Calculated properties

formula	case	method	remark	shortest bond length Zn-O [Å]	longest bond length Zn-O [Å]
hydroxylated wurtzite ZnO(0001) (5.6 bridging OH/nm²)	surface Zn atom (bonded to 4 O; 1.3 Å below the adsorbate-free surface's top heavy atom; one of 2 alike) beside intact adsorbed Cl2, coverage 0.92 per nm²	r²SCAN+rVV10	the slab has an unscreened polarization field; partly dissociated, with a bond stretched by over 18%; at best metastable, as a reacted form is lower; a bond of the surface opens	1.97	2.21